First-principles data

| crystal | symmetry | functional | average DOS within approximately ±0.2 eV of the Fermi level [states/eV per atom] | spin polarization P close to the Fermi level [%] | largest atomic spin magnetic moment [μB] |
|---|---|---|---|---|---|
| Al1 Co3 Hf2 | Cmmm, orthorhombic | OFR2 | 0.353 | 85.30 | 0.968 |